Simulation summary

r2SCAN+rVV10 gives the band of the Si-Si stretch of SiH3 bonded to Si (mixed with the motion of the slab's own bonds; one mode per cell) at the reacting site after the step SiH4(g) → SiH3* + H* (at two bonded surface atoms (bare Si and bare Si)) on otherwise H-covered Si(110) (1.3 nm² cell) (remark: the product may have lower forms; less sure, as it couples to atoms that were held) a share of the named motion in the band of 71 %.

r2SCAN+rVV10 gives the band of the Hf-O stretch of O bonded to Hf and Si (mixed with the skeletal bend at Si bonded to three C and O; one mode per cell) at the reacting site after the step O-H* + SiMe3Cl → O-SiMe3* + HCl on hydroxylated monoclinic HfO2(-111), with 2.3 terminal OH and 2.3 bridging OH per nm² (1.3 nm² cell) (remark: the product may have lower forms; less sure, as it couples to atoms that were held) a share of the named motion in the band of 39 %.

r2SCAN+rVV10 gives the band of the rock of CH3 bonded to N (mixed with the N-C stretch of CH2 bonded to C and N; rock of CH3 bonded to C; the higher in wavenumber of 2 such; 2 modes per cell) at the reacting site after the step O-H* + Hf(NEtMe)4 → O-Hf(NEtMe)3* + HNEtMe on a-SiO2 with 4.1 surface OH sites per nm² (1.5 nm² cell) (remark: one small patch, and a learned potential made the glass; the product may have lower forms) a share of the named motion in the band of 39 %.

r2SCAN+rVV10 predicts that the band of the bend of CH bonded to two C and Ru (mixed with the bend of NH bonded to C and Ru; the 3rd highest in wavenumber of 7 such; one mode per cell) at the reacting site after the step aniline → NHPh* + H* (aniline dissociates at a bond to H) on bare ruthenium (0001) substrate (1.0 nm² cell) (remark: the product may have lower forms) has a share of the named motion in the band of 77 %.

r2SCAN+rVV10 predicts that the band of the Al-O stretch of OH bonded to two Al and Hf (mixed with the skeletal bend at Al bonded to six O; the higher in wavenumber of 2 such; one mode per cell) at the reacting site after the step O-H* + O-HfCl3* → (O)2HfCl2* + HCl (earlier: HfCl4 binds at O-H and loses Cl as HCl) on surface-hydroxylated α-Al2O3(0001) with bridge-bonded OH at an areal density of 15.3 nm⁻² (1.4 nm² cell) (remark: the product may have lower forms; less sure, as it couples to atoms that were held) has a share of the named motion in the band of 33 %.

r2SCAN+rVV10 predicts that the band of the wag of SiH2 bonded to two Ge (mixed with the bend of SiH bonded to Cl and two Ge; one mode per cell) at the reacting site before the step Cl* + H* → HCl(g) (with both atoms from the first of two neighbouring top atoms that aren't dimerised (SiH-Cl and SiH-H); each site atom also has an outer H) on otherwise H-covered Ge(001)-2×1, with its top layer of Si (2.6 nm² cell) has a share of the named motion in the band of 67 %.

r2SCAN+rVV10 predicts that the band of the bend of NH bonded to two Si (the lower in wavenumber of 2 such; one mode per cell) at the reacting site after the step N-H* + MoF6 → N-MoF5* + HF on β-Si3N4(0001) with 6.0 NH2 and 6.0 NH per nm² (1.5 nm² cell) (remark: the product may have lower forms) has a share of the named motion in the band of 59 %.

r2SCAN+rVV10 gives the band of the bend of NH bonded to Al and Mo (mixed with the antisymmetric Mo-O stretch of O bonded to Mo; one mode per cell) at the reacting site after the step N-H* + MoO2Cl2 → N-MoO2Cl* + HCl on NH2/H-terminated AlN(10-10) (one NH2 on each surface Al, one H on each surface N) (0.9 nm² cell) (remark: the product may have lower forms) a share of the named motion in the band of 51 %.